{"formula": "amorphous SiO2 with 4.1 OH per nm²", "case": "reaction O-H* + Ru(cymene)(chd) → O-Ru(cymene)(chd·H)* (Ru(cymene)(chd) = (1,3-cyclohexadiene)(p-cymene)ruthenium) at a full inhibitor layer of (dimethylamino)trimethylsilane (bound by SiMe3(NMe2) + H* → SiC3H9* + C2H7N; 2.8 per nm²), less one molecule per cell,, 1.45 nm² cell, gas at 10 Pa", "xc": "transition-state theory on HSE06-D3(BJ)//r2SCAN+rVV10", "remark": "not checked against measurements; an unconfirmed saddle; one patch of a glass that a learned potential made; the slab has a lower form; with estimated vibrations", "Arrhenius E_a of the reaction from the adsorbed state at 250 °C [eV]": 1.39, "log10 of the rate constant from the adsorbed state in s⁻¹ at 250 °C": -1.4, "log10 of the rate constant of the reverse reaction in s⁻¹ at 250 °C": 9.9, "base-10 logarithm of the per-site forward rate in s⁻¹ at 250 °C, assuming no reverse reaction": -8.1}
{"formula": "amorphous Si₃N₄, surface groups: 4.3 NH₂/nm² + 4.3 NH/nm²", "case": "reaction N-H* + MoO2Cl2 → N-MoO2Cl* + HCl at a full inhibitor layer of phenol (bound by phenol → C6H5O* + H*; 1.7 per nm²), less one molecule per cell,, 1.16 nm² supercell, gas pressure 10 Pa", "xc": "transition-state theory on HSE06-D3(BJ)//r2SCAN+rVV10", "remark": "not checked against measurements; its edge-sharing tetrahedra may be unusually reactive; one patch of a glass that a learned potential made; the slab has a lower form; with estimated vibrations", "Arrhenius E_a of the reaction from the adsorbed state at 400 °C [eV]": 1.00, "log10 of the rate constant from the adsorbed state in s⁻¹ at 400 °C": 5.7, "log10 of the reactive sticking coefficient at 400 °C": -0.6}
{"formula": "OH-terminated amorphous Al₂O₃ (7.2 OH nm⁻²)", "case": "reaction [C5H9O2]* + Mo(CO)6 → [C5H9O2]Mo(CO)5* + CO at a full inhibitor layer of pivalic acid (bound by tBuCOOH + OH* → C5H9O2* + H2O; 3.6 per nm²), 1.11 nm² supercell, gas pressure 10 Pa", "xc": "transition-state theory on ωB97M-V//r2SCAN+rVV10", "remark": "not checked against measurements; one patch of a glass that a learned potential made; the slab has a lower form; with estimated vibrations", "Arrhenius E_a of the reaction from the adsorbed state at 250 °C [eV]": 1.65, "log10 of the rate constant from the adsorbed state in s⁻¹ at 250 °C": -3.6, "log10 of the rate constant of the reverse reaction in s⁻¹ at 250 °C": 8.3, "log10 of the reactive sticking coefficient at 250 °C": -17.2}
{"formula": "clean (111) facet of Cu", "case": "reaction HfCl4 → HfCl3* + Cl* at a full inhibitor layer of (dimethylamino)dimethyl(octyl)silane (bound by SiMe2(nOct)(NMe2) → SiC12H28N* + ½ H2; 1.3 per nm²), 1.48 nm² supercell, gas pressure 10 Pa", "xc": "transition-state theory on rev-vdW-DF2//r2SCAN+rVV10", "remark": "not checked against measurements; from a constrained structure, not a true saddle; the inhibitors move aside, over an unknown barrier; the top may be a constrained point on the way into the layer; with estimated vibrations", "Arrhenius E_a of the reaction from the adsorbed state at 250 °C [eV]": 0.77, "log10 of the rate constant from the adsorbed state in s⁻¹ at 250 °C": 4.7, "log10 of the rate constant of the reverse reaction in s⁻¹ at 250 °C": 3.3, "base-10 logarithm of the per-site forward rate in s⁻¹ at 250 °C, assuming no reverse reaction": -5.2}
{"formula": "Si(100)-(2×1), with one H on each dimer atom", "case": "reaction Si-H* + HfCp(OMe)3 → Si-OMe* + HfH(C5H5)(OMe)2 (HfCp(OMe)3 = (cyclopentadienyl)trimethoxohafnium), 1.18 nm² cell, gas at 10 Pa", "xc": "transition-state theory on r2SCAN+rVV10", "remark": "this method missed its lab check on sticking probabilities; the saddle covers only part of the step", "Arrhenius E_a of the reaction from the adsorbed state at 250 °C [eV]": 0.68, "log10(A / s⁻¹) for the reaction from the adsorbed state at 250 °C": 11.4, "log10 of the rate constant from the adsorbed state in s⁻¹ at 250 °C": 4.8, "log10 of the rate constant of the reverse reaction in s⁻¹ at 250 °C": 9.9, "log10 of the reactive sticking coefficient at 250 °C": -10.2}
{"formula": "clean TiN (100) facet", "case": "reaction Mo(NMe2)4 → C8H23MoN4* + H* (by C-H scission, on the surface's metal atoms; Mo(NMe2)4 = tetrakis(dimethylamido)molybdenum) at a full inhibitor layer of aniline (bound by aniline → C6H6N* + ½ H2; 4.5 per nm²), less one molecule per cell,, 1.78 nm² supercell, gas pressure 10 Pa", "xc": "transition-state theory on rev-vdW-DF2//r2SCAN+rVV10", "remark": "not checked against measurements; from a constrained structure, not a true saddle; with estimated vibrations", "Arrhenius E_a of the reaction from the adsorbed state at 250 °C [eV]": 1.72, "log10 of the rate constant from the adsorbed state in s⁻¹ at 250 °C": -8.6, "log10 of the reactive sticking coefficient at 250 °C": -21.8}
{"formula": "bare Mo(110)", "case": "reaction [C4H9O3P]H* + MoO2Cl2 → [C4H9O3P]MoOCl2(OH)* at a full inhibitor layer of butylphosphonic acid (bound by BuPO3H2 → PC4H10O3* + ½ H2; 5.9 per nm²), 1.54 nm² cell, gas at 10 Pa", "xc": "transition-state theory on rev-vdW-DF2//r2SCAN+rVV10", "remark": "not checked against measurements; a higher saddle may lie on the way; the adsorbed precursor is ionized, so this holds only at about one per cell; with estimated vibrations", "Arrhenius E_a of the reaction from the adsorbed state at 400 °C [eV]": 3.05, "log10 of the rate constant from the adsorbed state in s⁻¹ at 400 °C": -11.4}
{"formula": "clean (110) facet of W", "case": "reaction C6H9* + H2O → hexyne + OH* at a full inhibitor layer of 3-hexyne (bound by hexyne → C6H9* + ½ H2; 3.4 per nm²), 1.48 nm² supercell, gas pressure 10 Pa", "xc": "transition-state theory on rev-vdW-DF2//r2SCAN+rVV10", "remark": "r2SCAN+rVV10 missed its lab check on layers' densities and losses", "Arrhenius E_a of the reaction from the adsorbed state at 250 °C [eV]": 0.07, "log10 of the rate constant from the adsorbed state in s⁻¹ at 250 °C": 11.7, "log10 of the rate constant of the reverse reaction in s⁻¹ at 250 °C": 5.0, "k_B T² d ln k_des/dT for the gaseous product at 250 °C [eV]": 3.05, "log10 of the desorption rate constant of the gaseous product in s⁻¹ at 250 °C": -9.0, "log10 of the reactive sticking coefficient at 250 °C": -17.3}
{"formula": "chlorinated monoclinic HfO2(-111), with 2.3 terminal Cl and 6.9 bridging Cl per nm²", "case": "reaction Cl* + BuSH → SBu* + HCl (BuSH = butanethiol), 1.31 nm² cell, gas at 10 Pa", "xc": "transition-state theory on HSE06-D3(BJ)//r2SCAN+rVV10", "remark": "r2SCAN+rVV10 missed its lab check on sticking probabilities; includes the strain of a crowded layer", "Arrhenius E_a of the reaction from the adsorbed state at 250 °C [eV]": 1.63, "log10 of the rate constant from the adsorbed state in s⁻¹ at 250 °C": -4.7, "log10 of the rate constant of the reverse reaction in s⁻¹ at 250 °C": 1.0, "log10 of the reactive sticking coefficient at 250 °C": -16.4}
{"formula": "bare Ru(0001)", "case": "reaction Ru(EtCp)(dmpd) → C14H19Ru* + H* (by C-H scission; Ru(EtCp)(dmpd) = (2,4-dimethylpentadienyl)(ethylcyclopentadienyl)ruthenium) at a full inhibitor layer of acetic acid (bound by AcOH → C2H3O2* + ½ H2; 7.6 per nm²), less one molecule per cell,, 1.57 nm² cell, gas at 10 Pa", "xc": "transition-state theory on rev-vdW-DF2//r2SCAN+rVV10", "remark": "not checked against measurements; with estimated vibrations", "Arrhenius E_a of the reaction from the adsorbed state at 250 °C [eV]": 1.61, "log10 of the rate constant from the adsorbed state in s⁻¹ at 250 °C": -1.5, "log10 of the reactive sticking coefficient at 250 °C": -17.1}